Simulation summary

At the r²SCAN with HSE06 band edges level, a calcium monovacancy in Ca2Hf7O16 in R-3 shows a zero phonon line (electron capture at charge -1) of 4.70 eV, a relaxation energy (electron capture at charge -1) of 1.30 eV, a mean phonon energy (electron capture at charge -1) of 48 meV, a lower bound on the Huang Rhys factor (electron capture at charge -1) of 27.2, a classical barrier to nonradiative capture (electron capture at charge -1) of 2.21 eV and an emission peak if radiative (electron capture at charge -1) of 3.39 eV.

At the r²SCAN with HSE06 band edges level, Cr on Zn's site in CdZn2S3 in Cc (site 4a at 0.0 0.25 0.5) shows a zero phonon line (electron capture at charge +1) of 1.66 eV, a relaxation energy (electron capture at charge +1) of 0.41 eV, a mean phonon energy (electron capture at charge +1) of 32 meV, a lower bound on the Huang Rhys factor (electron capture at charge +1) of 12.8, a classical barrier to nonradiative capture (electron capture at charge +1) of 0.94 eV and an emission peak if radiative (electron capture at charge +1) of 1.25 eV.

According to r²SCAN+rVV10 with HSE06 band edges, fluorine replacing tellurium in Ga2TeS2 in I4_1md has a zero phonon line (hole capture at charge -1) of 1.55 eV, a relaxation energy (hole capture at charge -1) of 0.78 eV, an emission peak if radiative (hole capture at charge -1) of 0.77 eV and an emission width at 300 K (hole capture at charge -1) of 0.48 eV.

According to r²SCAN with HSE06 band edges, ytterbium replacing lanthanum in α-La2WO6 (crystallographic site 2a located at 0, 0.04, 0) has a zero phonon line (hole capture at charge -1) of 3.36 eV, a relaxation energy (hole capture at charge -1) of 0.62 eV, a mean phonon energy (hole capture at charge -1) of 64 meV, a lower bound on the Huang Rhys factor (hole capture at charge -1) of 9.7, a classical barrier to nonradiative capture (hole capture at charge -1) of 3.02 eV and an emission peak if radiative (hole capture at charge -1) of 2.74 eV.